We ran r2SCAN+rVV10 on the etch step (*Si)3Si• + C2F6(g) → (*Si)3SiF + CF3(CF2)(g) (the dangling bond taking F from C2F6) on Si(111):H (1 H per top Si) (1.15 nm² supercell) and found that its change in the cell's outward dipole (at the transition state, from the surface before the step) is 0.10 e Å, its Hirshfeld charge of the reacting Si atom (at the transition state) is 0.07 e, its Hirshfeld charge of the reacting F atom (at the transition state) is -0.16 e, its Hirshfeld charge of the reacting C atom (at the transition state) is 0.23 e and its change in the cell's outward dipole (after the step, with any gaseous product gone, from the surface before the step) is -0.12 e Å.